DFT results

Formula  Symmetry  System  Method  Remark  Result
IrPdMg2  Fm-3m  -  r2SCAN+rVV10  -  mean atomic volume 15 Å3/atom
cubic NbGaBa₂O₆  Fm3̄m  -  r2SCAN+D3(BJ)  -  static relative permittivity 30
triclinic GaAlZnSe₃Te  P1  -  DFT-r2SCAN  -  average distance between Ga and its 4 nearest neighbours 2.475 Å
tetragonal Zn₂NiCoZr₂Sc₂  I4mm  at a pressure of 4 GPa  DFT-PBEsol  doubtful: the average over energy may be far from the value at the Fermi level itself, and can even change the other way  DOS near EF (about ±0.2 eV) 0.825 states/eV per atom
Sc3YAl8  P3m1  -  vdW-DF-C09  -  DOS near EF (about ±0.4 eV) 0.599 states/eV per atom
cubic CrTe₂  Pa3̄  -  DFT-r2SCAN  -  mean atomic volume 25 Å3/atom
tetragonal In₃PtLa  I4mm  -  MACE-MPA-0 (machine-learned potential)  -  ΔEf -0.6 eV per atom
tetragonal PdCaN  P4/mmm  -  rev-vdW-DF2  -  mean atomic volume 16 Å3/atom